Computed values

[PBEsol ΔSCF on HSE06 geometries] SiO2 on GaN(1-100), Ga atom (bonded to 1 O at 1.84 Å, 2 N at 2.00 to 2.03 Å and 1 Ga at 2.61 Å; 1.8 Å from the defect's centre; 0.8 Å into the GaN from the interface) at an N vacancy (charge -1; 0.6 Å into the GaN from the interface) in a stack (remark: atoms' shifts narrowly missed their lab check; one small model of the interface): E_B(Ga 2p, with defect) − E_B(Ga 2p, same atom without defect) = -1.07 eV, initial-state term of ΔE_B(Ga 2p) relative to the same atom in the defect-free model = -0.56 eV, screening part of the defect-induced Ga 2p core-level shift (same atom, with vs. without the defect) = -0.51 eV
[LAK ΔSCF on r2SCAN geometries] amorphous ternary oxide containing indium and gallium in a mole ratio of 1 to 5, Ga atom (with a share of the trapped electrons; neighbours O at 1.90, 1.90 and 1.91 Å; nearest metal In at 2.65 Å; 1.7 Å from the defect) at an O vacancy holding one H (charge -1; as H on metal; the missing O was bonded to 1 In and 2 Ga; nearest metals Ga at 1.7 Å, In at 1.8 Å, Ga at 2.2 Å, Ga at 3.2 Å and Ga at 3.3 Å) (remark: not checked against measurements; a learned potential made the glass; metals trap two of the electrons, and in HSE06 such forms are almost never as stable as charge +1; without the cell's charged background, about 0.2 eV higher per unit of positive charge): Ga 2p XPS binding energy shift vs. the mean over Ga atoms in the defect-free film = -0.74 eV
[PBEsol ΔSCF on r2SCAN geometries] beta-Ga2O3, Pb_Ga, charge -1, on the Ga site with 6 O at 1.94 to 2.07 Å, atom: Ga with 6 O at 1.90 to 2.05 Å, 3.1 Å from the defect (remark: such values missed their lab check, which had only other elements): gallium 2p core-electron binding energy minus its value at the same site in the defect-free lattice = -0.44 eV, Ga 2p core-level shift with respect to the site-averaged pristine bulk value = -0.51 eV
[HSE06 ΔSCF on r2SCAN geometries] amorphous ternary oxide containing gallium and zinc in a mole ratio of 5 to 1, Ga atom (with a share of the trapped electrons; neighbours O at 1.85, 1.91 and 1.97 Å; nearest metal Zn at 2.51 Å; 4.21 Å from the defect) at interstitial H (charge -1; as a hydroxyl; nearest metals Ga at 2.4 Å, Ga at 2.6 Å, Zn at 2.6 Å, Ga at 2.7 Å and Zn at 2.9 Å) (remark: not checked against measurements; a learned potential made the glass; metals trap two of the electrons; includes a lasting rearrangement of the glass; without the cell's charged background, about 0.2 eV higher per unit of positive charge): Ga 2p XPS binding energy shift vs. the mean over Ga atoms in the defect-free film = -0.23 eV
[PBEsol ΔSCF on HSE06 geometries] a-HfO2/a-InGaZnO4 stack, Ga atom (bonded to 5 O at 1.85 to 2.09 Å; 2.2 Å from the defect's centre; 3.2 Å into the amorphous InGaZnO4 from the interface) at interstitial H (charge +1; 1.0 Å into the amorphous InGaZnO4 from the interface) in a stack (remark: atoms' shifts narrowly missed their lab check; one small model of the interface): E_B(Ga 2p, with defect) − E_B(Ga 2p, same atom without defect) = 0.62 eV, initial-state term of ΔE_B(Ga 2p) relative to the same atom in the defect-free model = 0.61 eV, screening part of the defect-induced Ga 2p core-level shift (same atom, with vs. without the defect) = 0.01 eV
[r2SCAN ΔSCF on HSE06 geometries] Al2O3 film on the In0.5Ga0.5As(110) substrate, Ga atom (bonded to 3 As at 2.40 to 2.42 Å; 2.6 Å from the defect's centre; 1.4 Å into the In0.5Ga0.5As from the interface) at an As dangling bond (backed by two Ga and one In) with added F (charge 0; 0.9 Å into the In0.5Ga0.5As from the interface) in a stack (remark: atoms' shifts narrowly missed their lab check; one small model of the interface; the alloy is an ordered stand-in): E_B(Ga 2p, with defect) − E_B(Ga 2p, same atom without defect) = -0.15 eV
[r2SCAN ΔSCF on HSE06 geometries] SiO2/Al0.25Ga0.75N structure with polar interfaces, Ga atom (bonded to 3 N at 2.17 to 2.27 Å; 0.0 Å from the defect's centre; 0.2 Å into the Al0.25Ga0.75N from the interface at the metal face (0001) of Al0.25Ga0.75N) at a Ga dangling bond (backed by three N) (charge -1; 0.2 Å into the Al0.25Ga0.75N from the interface at the metal face (0001) of Al0.25Ga0.75N) in a stack (remark: atoms' shifts narrowly missed their lab check; one small model of the interface): E_B(Ga 2p, with defect) − E_B(Ga 2p, same atom without defect) = -1.48 eV
[LAK ΔSCF on r2SCAN geometries] amorphous Ga-Zn oxide (Ga:Zn = 1:2), Ga atom (with a share of the trapped electrons; neighbours O at 1.86, 1.89 and 1.94 Å; nearest metal Ga at 2.47 Å; 3.79 Å from the defect) at interstitial H (charge -1; as a hydroxyl; nearest metals Zn at 2.4 Å, Zn at 2.5 Å, Ga at 2.6 Å, Zn at 2.7 Å and Ga at 3.2 Å) (remark: not checked against measurements; a learned potential made the glass; the structure isn't a minimum in HSE06; metals trap two of the electrons, and in HSE06 such forms are almost never as stable as charge +1; includes a lasting rearrangement of the glass; without the cell's charged background, about 0.2 eV higher per unit of positive charge): Ga 2p XPS binding energy shift vs. the mean over Ga atoms in the defect-free film = 0.09 eV
[r2SCAN ΔSCF on HSE06 geometries] Si3N4/GaN structure with polar interfaces, Ga atom (bonded to 4 N at 1.84 to 1.96 Å; 1.8 Å from the defect's centre; 1.5 Å into the GaN from the interface at the N face (000-1) of GaN) at an N dangling bond (backed by three Ga) (charge -1; 0.9 Å into the GaN from the interface at the N face (000-1) of GaN) in a stack (remark: atoms' shifts narrowly missed their lab check; one small model of the interface): Ga 2p core-level shift relative to the mean binding energy inside defect-free GaN = -0.57 eV
[r2SCAN ΔSCF on HSE06 geometries] pseudomorphic Al0.25Ga0.75N on GaN(0001), Ga atom (bonded to 3 N at 1.96 to 2.00 Å; 1.9 Å from the defect's centre; 3.5 Å into the Al0.25Ga0.75N from the interface at the N face (000-1) of GaN) at an N vacancy (charge 0; spin moment 1 μB; 4.1 Å into the Al0.25Ga0.75N from the interface at the N face (000-1) of GaN) in a stack (remark: atoms' shifts narrowly missed their lab check; one small model of the interface; the alloy is an ordered stand-in; the mean of any spin-split line): E_B(Ga 2p, with defect) − E_B(Ga 2p, same atom without defect) = -0.31 eV
[PBEsol ΔSCF on HSE06 geometries] a-Al2O3/a-In3GaZn2O8 stack, Ga atom (bonded to 4 O at 1.83 to 1.87 Å; 2.6 Å from the defect's centre; 6.1 Å into the amorphous In3GaZn2O8 from the interface) at an O vacancy (charge 0; 6.8 Å into the amorphous In3GaZn2O8 from the interface) in a stack (remark: atoms' shifts narrowly missed their lab check; one small model of the interface; includes a wider rearrangement of the stack; atoms move off their sites): E_B(Ga 2p, with defect) − E_B(Ga 2p, same atom without defect) = -0.48 eV, initial-state term of ΔE_B(Ga 2p) relative to the same atom in the defect-free model = -0.49 eV, screening part of the defect-induced Ga 2p core-level shift (same atom, with vs. without the defect) = 0.01 eV
[LAK ΔSCF on r2SCAN geometries] amorphous ternary oxide containing indium and gallium in a mole ratio of 1 to 2, Ga atom (neighbours O at 1.91, 1.93, 1.94, 2.03, 2.09 and 2.20 Å; nearest metal Ga at 2.78 Å; 3.76 Å from the defect) at an O vacancy (charge +2; the missing O was bonded to 3 Ga; nearest metals Ga at 1.9 Å, Ga at 2.2 Å, Ga at 2.6 Å, In at 2.8 Å and Ga at 3.1 Å) (remark: not checked against measurements; a learned potential made the glass; includes a lasting rearrangement of the glass; without the cell's charged background, about 0.2 eV higher per unit of positive charge): Ga 2p XPS binding energy shift vs. the mean over Ga atoms in the defect-free film = -0.04 eV
[r2SCAN ΔSCF on HSE06 geometries] a-SiO2/a-InGaZnO4 stack, Ga atom (bonded to 4 O at 1.81 to 1.91 Å; 3.8 Å from the defect's centre; 2.8 Å into the amorphous InGaZnO4 from the interface) at interstitial O (charge +2; 6.2 Å into the amorphous InGaZnO4 from the interface) in a stack (remark: atoms' shifts narrowly missed their lab check; one small model of the interface; includes a wider rearrangement of the stack; an unsure alignment; atoms move off their sites): core-level shift (CLS) of Ga 2p from its mean binding energy inside the pristine (defect-free) amorphous InGaZnO4 = 0.24 eV
[r2SCAN ΔSCF] amorphous indium gallium zinc oxide with an atomic ratio of In:Ga:Zn = 2:3:1, Ga atom (with a share of the trapped electrons; neighbours O at 1.85, 1.85 and 1.94 Å; nearest metal In at 2.70 Å; 1.68 Å from the defect) at an O vacancy with one H 2.5 Å away (charge -1; as H on metal; the missing O was bonded to 2 In, 1 Ga and 1 Zn; the metals nearest to the vacant site are In at 1.6 Å, Ga at 1.7 Å, Zn at 2.3 Å, In at 2.6 Å and In at 3.5 Å) (remark: not checked against measurements; a learned potential made the glass; metals trap two of the electrons, and in HSE06 such forms are almost never as stable as charge +1; without the cell's charged background, about 0.2 eV higher per unit of positive charge): Ga 2p XPS binding energy shift vs. the mean over Ga atoms in the defect-free film = -0.84 eV
[PBEsol ΔSCF on r2SCAN geometries] zinc-blende GaSb (space group F-43m), Ga on Sb's site next to Te on Sb's site, charge -1, atom: Ga with 4 Ga at 2.42 to 2.43 Å, part of the defect (remark: such values missed their lab check, which had only other elements; one k-point can split like atoms by about 0.3 eV; less sure, as charge may have moved towards the hole): Ga 2p core-electron binding energy shift (ΔCEBE) relative to the pristine lattice = -1.26 eV
[HSE06 ΔSCF on r2SCAN geometries] amorphous ternary oxide containing gallium and zinc in a mole ratio of 2 to 1, Ga atom (neighbours O at 1.80, 1.86 and 1.92 Å; H at 1.65 Å; nearest metal Zn at 3.06 Å; 1.65 Å from the defect) at an O vacancy holding one H (charge +1; as H on metal; the missing O was bonded to 2 Ga and 1 Zn; nearest metals Zn at 1.9 Å, Ga at 2.0 Å, Ga at 2.5 Å, Ga at 3.1 Å and Ga at 3.2 Å) (remark: not checked against measurements; a learned potential made the glass; without the cell's charged background, about 0.2 eV higher per unit of positive charge): Ga 2p XPS binding energy shift vs. the mean over Ga atoms in the defect-free film = 0.43 eV
[PBEsol ΔSCF on HSE06 geometries] amorphous SiO2 on β-Ga2O3(-201), Ga atom (bonded to 1 H at 1.60 Å and 3 O at 1.81 to 1.88 Å; bonded to the added H; 0.6 Å into the β-Ga2O3 from the interface) at interstitial H (charge -1; 1.1 Å into the β-Ga2O3 from the interface) in a stack (remark: atoms' shifts narrowly missed their lab check; one small model of the interface; includes a wider rearrangement of the stack; a lower structure may be missing): Ga 2p core-level binding-energy shift vs. the mean line in undefected β-Ga2O3 = -0.53 eV, initial-state part of the Ga 2p shift (relative to the mean line inside the β-Ga2O3 without the defect) = -0.32 eV, final-state (screening) part of the Ga 2p shift (relative to the mean line inside the β-Ga2O3 without the defect) = -0.21 eV
[r2SCAN ΔSCF] a-InGaZnO4 (cooling rate 3 K/ps), Ga atom (neighbours O at 1.82, 1.84, 1.88 and 1.88 Å; nearest metal Ga at 3.08 Å), defect-free quenched configuration #6 (remark: not checked against measurements; a learned potential made the glass): Ga 2p XPS binding energy shift vs. the mean over Ga atoms in the defect-free film = 0.14 eV
[r2SCAN ΔSCF] amorphous ternary oxide containing gallium and zinc in a mole ratio of 1 to 1, Ga atom (neighbours O at 1.86, 1.89, 1.91, 1.91 and 2.28 Å; nearest metal Zn at 2.99 Å; 2.0 Å from the defect) at an O vacancy (charge +2; the missing O was bonded to 2 Ga and 1 Zn; nearest metals Zn at 1.8 Å, Ga at 2.0 Å, Ga at 2.4 Å, Ga at 3.0 Å and Zn at 3.2 Å) (remark: not checked against measurements; a learned potential made the glass; without the cell's charged background, about 0.2 eV higher per unit of positive charge): Ga 2p XPS binding energy shift vs. the mean over Ga atoms in the defect-free film = 0.43 eV
[r2SCAN ΔSCF on HSE06 geometries] Si3N4/Al0.25Ga0.75N structure with polar interfaces, Ga atom (bonded to 3 N at 1.96 to 1.98 Å; 1.9 Å from the defect's centre; 5.8 Å into the Al0.25Ga0.75N from the interface at the metal face (0001) of Al0.25Ga0.75N) at an N vacancy (charge +1; 5.8 Å into the Al0.25Ga0.75N from the interface at the N face (000-1) of Al0.25Ga0.75N) in a stack (remark: atoms' shifts narrowly missed their lab check; one small model of the interface): E_B(Ga 2p, with defect) − E_B(Ga 2p, same atom without defect) = 0.22 eV
[HSE06 ΔSCF on r2SCAN geometries] amorphous indium gallium zinc oxide with an atomic ratio of In:Ga:Zn = 3:2:1, Ga atom (neighbours O at 1.88, 1.94, 1.99, 2.14 and 2.19 Å; H at 1.73 Å; nearest metal In at 2.89 Å; 1.73 Å from the defect) at interstitial H (charge -1; as H on metal; nearest metals Ga at 1.7 Å, Ga at 1.9 Å, Ga at 2.8 Å, Ga at 2.9 Å and In at 3.3 Å) (remark: not checked against measurements; a learned potential made the glass; usually not the lowest form at this charge; without the cell's charged background, about 0.2 eV higher per unit of positive charge): Ga 2p XPS binding energy shift vs. the mean over Ga atoms in the defect-free film = -0.34 eV
[r2SCAN ΔSCF] amorphous indium gallium zinc oxide with an atomic ratio of In:Ga:Zn = 2:1:1, Ga atom (neighbours O at 1.79, 1.86, 1.87 and 1.92 Å; nearest metal In at 3.02 Å; 3.35 Å from the defect) at interstitial H (charge +1; as a hydroxyl; nearest metals Ga at 2.4 Å, Ga at 2.6 Å, Ga at 2.8 Å, In at 3.1 Å and Zn at 3.1 Å) (remark: not checked against measurements; a learned potential made the glass; without the cell's charged background, about 0.2 eV higher per unit of positive charge): Ga 2p XPS binding energy shift vs. the mean over Ga atoms in the defect-free film = 0.09 eV
[r2SCAN ΔSCF] amorphous indium gallium zinc oxide with an atomic ratio of In:Ga:Zn = 1:4:1, Ga atom (with a share of the trapped electrons; neighbours O at 1.88, 1.92 and 2.06 Å; nearest metal Ga at 2.47 Å; 1.7 Å from the defect) at an O vacancy holding one H (charge -1; as H on metal; the missing O was bonded to 2 Ga and 1 Zn; nearest metals Ga at 1.3 Å, Ga at 1.7 Å, Zn at 2.1 Å, Ga at 3.0 Å and Ga at 3.5 Å) (remark: not checked against measurements; a learned potential made the glass; metals trap two of the electrons, and in HSE06 such forms are almost never as stable as charge +1; without the cell's charged background, about 0.2 eV higher per unit of positive charge): Ga 2p XPS binding energy shift vs. the mean over Ga atoms in the defect-free film = -0.60 eV